{"formula": "intermetallic Nb2ZnAl3", "sg": "R-3m", "xc": "HSE", "formation enthalpy [eV per atom]": -0.39}
{"formula": "calcium rhodium phosphide (CaRhP)", "sg": "P4_2/mmc", "xc": "SevenNet-l3i5 (machine-learned potential)", "formation enthalpy [eV per atom]": -0.52}
{"formula": "C10H10Br6IN2P", "sg": "C2/m", "xc": "r2SCAN+D4", "formation enthalpy [eV per atom]": -0.17}
{"formula": "Cu4Ru2NiAl9", "sg": "P4mm", "xc": "r²SCAN", "formation enthalpy [eV per atom]": -0.38}
{"formula": "thallium cadmium chromium iodide (TlCdCrI6)", "sg": "P312", "xc": "SevenNet-0 (machine-learned potential)", "formation enthalpy [eV per atom]": -0.67}
{"formula": "cesium chromium telluride (CsCrTe2)", "sg": "R3m", "xc": "MACE-MPA-0 (machine-learned potential)", "formation enthalpy [eV per atom]": -0.54}
{"formula": "lanthanum copper sulfide (LaCuS2)", "sg": "P6_3/mmc", "xc": "HSE", "formation enthalpy [eV per atom]": -1.58}
{"formula": "intermetallic MgTaIr2", "sg": "Fm-3m", "xc": "r²SCAN", "formation enthalpy [eV per atom]": -0.62}
{"formula": "barium silver phosphide (BaAgP)", "sg": "P6_3/mmc", "xc": "rev-vdW-DF2", "remark": "doubtful: it includes the strain energy of another functional's geometry", "formation enthalpy [eV per atom]": -0.79}
{"formula": "Ti3Pt3Ge2Si", "sg": "Imm2", "xc": "optB88-vdW", "remark": "doubtful: it includes the strain energy of another functional's geometry", "formation enthalpy [eV per atom]": -0.88}
{"formula": "Y4Hf3Si3O18", "sg": "Cm", "xc": "r²SCAN", "formation enthalpy [eV per atom]": -3.50}
{"formula": "K2Ge2Se5", "sg": "P21/c", "xc": "MACE-MPA-0 (machine-learned potential)", "formation enthalpy [eV per atom]": -0.71}
{"formula": "Cd4S3Se", "sg": "P3m1", "xc": "SevenNet-l3i5 (machine-learned potential)", "formation enthalpy [eV per atom]": -0.63}
{"formula": "C7H8O2Se", "sg": "P-1", "xc": "OFR2", "remark": "doubtful: it includes the strain energy of another functional's geometry", "formation enthalpy [eV per atom]": -0.17}
{"formula": "B2 LaIn", "xc": "HSE", "formation enthalpy [eV per atom]": -0.64}
{"formula": "intermetallic CeNi2Al3", "sg": "P6/mmm", "xc": "RPA@PBEsol", "remark": "doubtful: it includes the strain energy of another functional's geometry", "formation enthalpy [eV per atom]": -0.64}
{"formula": "W4Te3Se5", "sg": "Cm", "xc": "r2SCAN+D3(BJ)", "formation enthalpy [eV per atom]": -0.40}
{"formula": "strontium calcium telluride (SrCa5Te6)", "sg": "C2/m", "xc": "AM05", "remark": "doubtful: it includes the strain energy of another functional's geometry", "formation enthalpy [eV per atom]": -1.71}
{"formula": "cadmium mercury zinc telluride (CdHgZn4Te6)", "sg": "P3m1", "xc": "HSE", "remark": "doubtful: it includes the strain energy of another functional's geometry", "formation enthalpy [eV per atom]": -0.53}
{"formula": "intermetallic Zr3TaMn8", "sg": "R3m", "case": "FM ordering", "xc": "r²SCAN", "remark": "doubtful: it includes the strain energy of another functional's geometry", "formation enthalpy [eV per atom]": 0.03}
{"formula": "mercury molybdenum oxide (HgMoO4)", "sg": "I4_1/a", "xc": "rVV10", "formation enthalpy [eV per atom]": -1.58}
{"formula": "intermetallic V3Ru3Ga2", "sg": "R3m", "xc": "r2SCAN-L", "remark": "doubtful: it includes the strain energy of another functional's geometry", "formation enthalpy [eV per atom]": -0.38}
{"formula": "Cu2CdSiS3Te", "sg": "Cm", "xc": "MS2", "remark": "doubtful: it includes the strain energy of another functional's geometry", "formation enthalpy [eV per atom]": -0.36}
{"formula": "intermetallic Pt7Co", "sg": "I4/mmm", "xc": "GGA-PBEsol", "remark": "not the ground state", "formation enthalpy [eV per atom]": -0.01}